Calculated properties

Q: What does r2SCAN+rVV10 give for Pm-3m FeCo(110) on Fm-3m KH(110) (remark: this method failed a lab check: work of separation)?
A: The interface separation energy is 1.26 J/m².

Q: What does r2SCAN+rVV10 with HSE06 band edges give for Pnma TlF3(101) on Fd-3m Si(111)?
A: The VBO (TlF3 − Si) is -3.61 eV and the CBO (TlF3 − Si) is -1.49 eV.